Calculated properties

1. Ti3Nb2Ru2 in R-3m, (0001) surface: DFT-r2SCAN surface formation energy 2.57 J/m^2
2. Rh-Bi compound Rh$_5$Bi$_8$ in C2/m, (100) slab: r²SCAN+rVV10 surface formation energy 0.69 J/m^2